DFT results

K3TeO3F3 in R3, no. 146 by SevenNet-l3i5 (machine-learned potential) → single-crystal elastic constant C44 18.01 GPa, Poisson's ratio (Voigt–Reuss–Hill average) 0.288, polycrystalline longitudinal sound velocity 3.962 km s⁻¹, polycrystalline transverse sound velocity 2.161 km s⁻¹, Debye temperature derived from elastic moduli 273.3 K
HfVMo2N4 in P3m1, no. 156 by PET-MAD-S 1.6 (machine-learned potential) → single-crystal elastic constant C44 229.9 GPa, Poisson's ratio (Voigt–Reuss–Hill average) 0.253, polycrystalline longitudinal sound velocity 7.324 km s⁻¹, polycrystalline transverse sound velocity 4.212 km s⁻¹, Debye temperature derived from elastic moduli 643.1 K
MgTiTe2 in P63/mmc by r2SCAN → single-crystal elastic constant C44 43.34 GPa, Poisson's ratio (Voigt–Reuss–Hill average) 0.258, polycrystalline longitudinal sound velocity 4.516 km s⁻¹, polycrystalline transverse sound velocity 2.579 km s⁻¹, Debye temperature derived from elastic moduli 296.2 K
ZrTiV3Pt in R3m, no. 160 by PET-OMat-S (machine-learned potential) → single-crystal elastic constant C44 63.26 GPa, Poisson's ratio (Voigt–Reuss–Hill average) 0.348, polycrystalline longitudinal sound velocity 5.340 km s⁻¹, polycrystalline transverse sound velocity 2.579 km s⁻¹, Debye temperature derived from elastic moduli 342.2 K